Computed values

formula & space group & case & functional & calculated smallest direct gap [eV] & measured \\
\hline
La2ScLuO6 & No. 6 & uniaxial strain ε = +1% along [001] & r2SCAN & 4.181 & - \\
KAuO2 & Cmcm & +2% uniaxial strain along [001] & HSE06@PBE & 3.466 & - \\
LaYO3 & P-3m1 & +3.38% shear strain between [11-20] and [1-100] & PBE0 & 5.928 & - \\
CdPSe3 & No. 148 & +2% biaxial strain in (0001), no Poisson relaxation & r²SCAN+D3(BJ) & 1.781 & - \\
Ga2AlPAs2 & No. 44 & +2.4% axial strain along [001] at fixed cross-section & HSE06@PBE & 1.583 & - \\
ordered AlAs0.5Sb0.5 & No. 160 & +3% axial strain along [11-20] at fixed cross-section & PBE0 & 1.488 & - \\
hexagonal InGaO3 & P63/mmc & -4.5% biaxial strain in the (11-20) plane & WC & 2.187 & unstrained InGaO3 (β-Ga2O3 type, C2/m): band gap = 3.3 eV (approximate) \\
ZrSn2PtSe8 & - & isolated sheet, biaxial in-plane strain ε = +1.5% & PBEsol & 0.316 & - \\
SnMgO2 & No. 99 & - & PBE+D3(BJ) & 1.928 & - \\
GeTe & - & sheet & PW91 & 1.011 & - \\
Zr6TiGeO16 & No. 5 & - & r2SCAN & 4.083 & - \\
Sn5S3Se7 & P3m1 & - & HSE06@PBE & 1.639 & - \\